DFT results

r2SCAN+rVV10 gives CoCp2 adsorbed on amorphous HfO2 with 6.7 F per nm² (coverage 0.84 per nm², intact) (remark: one small patch, and a learned potential made the glass; the surface is metastable, as it has a lower form) a surface deformation energy of 0.19 eV, a ΔE_def of the adsorbate of 0.08 eV, an interaction term of the adsorption energy, with adsorbate and surface in their deformed geometries of -1.47 eV and a nonlocal dispersion contribution to the adsorption energy of -0.57 eV. r2SCAN+rVV10 predicts that AlMe2(OiPr) adsorbed on GaN(0001), with OH on three in four of the top Ga atoms and H2O on the rest (coverage 0.95 per nm², intact) (remark: the slab has an unscreened polarization field; the surface is metastable, as it has a lower form; at best metastable, as a reacted form is lower in r2SCAN+rVV10) has a surface deformation energy of 2.47 eV, a ΔE_def of the adsorbate of 1.16 eV, an interaction term of the adsorption energy, with adsorbate and surface in their deformed geometries of -5.80 eV and a nonlocal dispersion contribution to the adsorption energy of -0.49 eV. r2SCAN+rVV10 predicts that SiHCl₃ adsorbate on Si(111) with a complete Si–Cl termination layer (coverage 0.87 per nm², intact) has a surface deformation energy of 0.00 eV, a ΔE_def of the adsorbate of 0.00 eV, an interaction term of the adsorption energy, with adsorbate and surface in their deformed geometries of -0.29 eV, a nonlocal dispersion contribution to the adsorption energy of -0.22 eV, a ΔZPE of adsorption of 0.01 eV and a highest harmonic vibrational frequency of the adsorbate of 2300 1/cm. r2SCAN+rVV10 predicts that Ti(OiPr)4 adsorbed on Si0.5Ge0.5(100)-(2×1), with one Cl on each dimer atom (coverage 0.41 per nm², intact) (remark: one random arrangement of the alloy; at best metastable, as a reacted form is lower in r2SCAN+rVV10) has a surface deformation energy of 0.01 eV, a ΔE_def of the adsorbate of 0.04 eV, an interaction term of the adsorption energy, with adsorbate and surface in their deformed geometries of -0.83 eV and a nonlocal dispersion contribution to the adsorption energy of -0.55 eV.